melt-quenched amorphous W$_{0.64}$Ta$_{0.24}$Cu$_{0.12}$
functional: DFT (r2SCAN)
remark: a learned potential made the glass
Kubo–Greenwood ρ$_{dc}$ at 300 K: 148 μΩ·cm

glassy La$_{0.53}$Ti$_{0.33}$Si$_{0.14}$O$_{1.73}$
functional: r2SCAN+rVV10
remark: a learned potential made the glass; this method failed its lab check; its conductivities tend to be low
Allen–Feldman thermal conductivity κ$_{AF}$ at 300 K: 0.730 W m⁻¹ K⁻¹
thermal diffusivity D at T = 300 K: 0.331 mm²/s

amorphous In76Ga12Sn12 oxide
functional: r2SCAN+rVV10
remark: a learned potential made the glass
density (d): 6.726 g/cm^3
Young's modulus E: 109.773 GPa
mean number of nearest neighbours around a cation: 5.582
bond length averaged over all bonds: 2.124 Å
energy of formation ΔE$_f$: -1.809 eV per atom

glassy silicon-tellurium-sulfur (25 at.% Si, 50 at.% Te and 25 at.% S)
functional: r2SCAN+rVV10
remark: a learned potential made the glass; this method failed its lab check; its conductivities tend to be low
Allen–Feldman thermal conductivity κ$_{AF}$ at 300 K: 0.118 W m⁻¹ K⁻¹
thermal diffusivity D at T = 300 K: 0.107 mm²/s